Compound & Symmetry & Method & Density of electronic states g(E) within roughly 0.4 eV on either side of the Fermi level [states/eV per atom] & Hill shear modulus [GPa] & Isotropic Young's modulus in the Voigt–Reuss–Hill (VRH) scheme [GPa] & Elastic tensor component C11 [GPa] & Elastic tensor component C12 [GPa] & Elastic tensor component C13 [GPa] \\
\hline
PdNi2Si2 & P4/mbm & HSE06 & 0.111 & 79.01 & 209.7 & 340.3 & 146.6 & 155.7 \\